With r2SCAN + spin-orbit coupling, we obtain for hole carriers in monoclinic Zn$_{2}$InO$_{2}$(PO$_{4}$) (space group C2/c) a thermopower at room temperature for a doping level of 1e+18 cm⁻³ of 703 uV/K, a thermopower at room temperature for a doping level of 1e+19 cm⁻³ of 505 uV/K, a thermopower at room temperature for a doping level of 1e+20 cm⁻³ of 310 uV/K and a thermopower at room temperature for a doping level of 1e+21 cm⁻³ of 134 uV/K.

Calculations on holes in LiYS2 (space group R-3m) with r2SCAN + spin-orbit coupling yield a thermopower at room temperature for a doping level of 1e+18 cm⁻³ of 574 uV/K, a thermopower at room temperature for a doping level of 1e+19 cm⁻³ of 376 uV/K, a thermopower at room temperature for a doping level of 1e+20 cm⁻³ of 179 uV/K and a thermopower at room temperature for a doping level of 1e+21 cm⁻³ of 52 uV/K.

Calculations on electrons in the conduction band of trigonal Ba$_{3}$HfTi$_{2}$O$_{9}$ (space group P$\bar{3}$m1) with HSE06 + spin-orbit coupling yield a thermopower at room temperature for a doping level of 1e+18 cm⁻³ of -594 uV/K, a thermopower at room temperature for a doping level of 1e+19 cm⁻³ of -398 uV/K, a thermopower at room temperature for a doping level of 1e+20 cm⁻³ of -214 uV/K and a thermopower at room temperature for a doping level of 1e+21 cm⁻³ of -83 uV/K.

Calculations on electrons in the conduction band of tetragonal Mg$_{2}$CoH$_{5}$ with HSE06 + spin-orbit coupling yield a thermopower at room temperature for a doping level of 1e+18 cm⁻³ of -517 uV/K, a thermopower at room temperature for a doping level of 1e+19 cm⁻³ of -321 uV/K, a thermopower at room temperature for a doping level of 1e+20 cm⁻³ of -141 uV/K and a thermopower at room temperature for a doping level of 1e+21 cm⁻³ of -37 uV/K.

With DFT-HSE06, we obtain for electrons in PrBi (space group Fm-3m) a thermopower at room temperature for a doping level of 1e+18 cm⁻³ of -4 uV/K, a thermopower at room temperature for a doping level of 1e+19 cm⁻³ of -4 uV/K, a thermopower at room temperature for a doping level of 1e+20 cm⁻³ of -4 uV/K and a thermopower at room temperature for a doping level of 1e+21 cm⁻³ of -9 uV/K.

With r2SCAN + spin-orbit coupling, we obtain for hole carriers in trigonal KAlMo$_{2}$O$_{8}$ (space group P$\bar{3}$m1) a thermopower at room temperature for a doping level of 1e+18 cm⁻³ of 677 uV/K, a thermopower at room temperature for a doping level of 1e+19 cm⁻³ of 479 uV/K, a thermopower at room temperature for a doping level of 1e+20 cm⁻³ of 284 uV/K and a thermopower at room temperature for a doping level of 1e+21 cm⁻³ of 124 uV/K.

With r2SCAN + spin-orbit coupling, we obtain for hole carriers in cubic Cs$_{2}$PtI$_{6}$ (space group Fm$\bar{3}$m) (remark: The undoped crystal's own electrons and holes change the coefficient by 10 μV/K or more up to 10¹⁹ per cm³ at 600 K and up to 10²⁰ at 900 K, and the second set's often at heavier doping and lower temperature too. Those values, of which some even have their sign reversed, hang on the gap, and on giving electrons and holes the same relaxation time. r2SCAN usually makes a gap too narrow. HSE06 gives these bands a gap of 1.04 eV) a thermopower at room temperature for a doping level of 1e+18 cm⁻³ of 570 uV/K, a thermopower at room temperature for a doping level of 1e+19 cm⁻³ of 374 uV/K, a thermopower at room temperature for a doping level of 1e+20 cm⁻³ of 191 uV/K and a thermopower at room temperature for a doping level of 1e+21 cm⁻³ of 85 uV/K.

With r2SCAN + spin-orbit coupling, we obtain for hole carriers in tetragonal Ba$_{3}$In$_{2}$O$_{5}$Se (space group P4/mmm) (remark: The undoped crystal's own electrons and holes change the coefficient by 10 μV/K or more up to 10¹⁹ per cm³ at 900 K, and the second set's often at heavier doping and lower temperature too. Those values hang on the gap, and on giving electrons and holes the same relaxation time. r2SCAN usually makes a gap too narrow. HSE06 gives these bands a gap of 1.31 eV) a thermopower at room temperature for a doping level of 1e+18 cm⁻³ of 533 uV/K, a thermopower at room temperature for a doping level of 1e+19 cm⁻³ of 336 uV/K, a thermopower at room temperature for a doping level of 1e+20 cm⁻³ of 147 uV/K and a thermopower at room temperature for a doping level of 1e+21 cm⁻³ of 57 uV/K.